{"formula": "intermediate in the aqueous cleavage of the Si-O bond of Si(CH3)2-O in the ring Si(CH3)2O(SiH2O)3 (a cluster model of a low-k organosilicate) by HF", "case": "3 further explicit waters, etchant at 1 mol/L, associative path; at this point: adduct", "xc": "ωB97M-V/SMD//B3LYP-D4", "Wiberg bond index of the Si–O bond to the leaving group": 0.61, "intrinsic atomic orbital partial charge on the central silicon atom [e]": 1.67, "partial charge on the leaving oxygen from intrinsic atomic orbital analysis [e]": -0.97, "new-bond Si–F Wiberg index": 0.37}
{"formula": "intermediate formed during F⁻-induced Si–O scission of the SiO2 model cluster Si(OSiH3)(OH)2-OSiH3 in water", "case": "1 further explicit water, etchant at 1 mol/L, associative path; at this point: adduct", "xc": "ωB97M-V/SMD//B3LYP-D4", "Wiberg bond index of the Si–O bond to the leaving group": 0.53, "intrinsic atomic orbital partial charge on the central silicon atom [e]": 1.89, "partial charge on the leaving oxygen from intrinsic atomic orbital analysis [e]": -1.02, "new-bond Si–F Wiberg index": 0.45}
{"formula": "third transition state in the aqueous cleavage of the Si-O bond of Si(OH)3-OSi(NH2)3 (a cluster model of silicon oxynitride) by water", "case": "3 further explicit waters, in pure water, associative path; at this point: Si-O breaks", "xc": "ωB97M-V/SMD//B3LYP-D4", "Wiberg bond index of the Si–O bond to the leaving group": 0.26, "intrinsic atomic orbital partial charge on the central silicon atom [e]": 1.88, "partial charge on the leaving oxygen from intrinsic atomic orbital analysis [e]": -1.04}
{"formula": "first intermediate in the aqueous cleavage of the Si-O bond of Si(OSi(OH)3)F2-OSi(OH)3 (a cluster model of SiO2) by water (helped by H3PO4)", "case": "3 further explicit waters, etchant at 1 mol/L, associative path; at this point: adduct", "xc": "ωB97M-V/SMD//B3LYP-D4", "Wiberg bond index of the Si–O bond to the leaving group": 0.69, "intrinsic atomic orbital partial charge on the central silicon atom [e]": 2.00, "partial charge on the leaving oxygen from intrinsic atomic orbital analysis [e]": -1.02}
{"formula": "first TS for hydrolysing the Si-O bond of the Si(OH)3-OSi(OH)2F cluster, a model of SiO2, in acid with H3O⁺ in water", "case": "3 further explicit waters, etchant at 1 mol/L, associative path; at this point: Si-O forms and H transfer", "xc": "ωB97M-V/SMD//B3LYP-D4", "Wiberg bond index of the Si–O bond to the leaving group": 0.70, "intrinsic atomic orbital partial charge on the central silicon atom [e]": 1.94, "partial charge on the leaving oxygen from intrinsic atomic orbital analysis [e]": -1.02, "Wiberg bond order (WBO) of the forming silicon–oxygen bond": 0.19}
{"formula": "fourth transition state in the aqueous cleavage of the Si-O bond of Si(OH)F2-OH by water", "case": "3 further explicit waters, in pure water, associative path; at this point: Si-O breaks", "xc": "ωB97M-V/SMD//B3LYP-D4", "remark": "the vibrations don't confirm a saddle", "Wiberg bond index of the Si–O bond to the leaving group": 0.18, "intrinsic atomic orbital partial charge on the central silicon atom [e]": 2.01, "partial charge on the leaving oxygen from intrinsic atomic orbital analysis [e]": -0.77}
{"formula": "first intermediate along the pathway for F⁻-induced breaking of the Si-O bond of Si(OSiH3)F2-OSiH3 in water, with Si(OSiH3)F2-OSiH3 as a SiO2 cluster model", "case": "1 further explicit water, etchant at 1 mol/L, associative path; at this point: adduct", "xc": "ωB97M-V/SMD//B3LYP-D4", "Wiberg bond index of the Si–O bond to the leaving group": 0.69, "intrinsic atomic orbital partial charge on the central silicon atom [e]": 1.99, "partial charge on the leaving oxygen from intrinsic atomic orbital analysis [e]": -1.02}
{"formula": "second intermediate in the aqueous cleavage of the Si-O bond of Si(C6H5)(OH)2-OSiH3 (a cluster model of a low-k film or a silane's monolayer) by HF2⁻", "case": "3 further explicit waters, etchant at 1 mol/L, associative path; at this point: adduct", "xc": "ωB97M-V/SMD//B3LYP-D4", "Wiberg bond index of the Si–O bond to the leaving group": 0.39, "intrinsic atomic orbital partial charge on the central silicon atom [e]": 1.82, "partial charge on the leaving oxygen from intrinsic atomic orbital analysis [e]": -0.88, "new-bond Si–F Wiberg index": 0.50}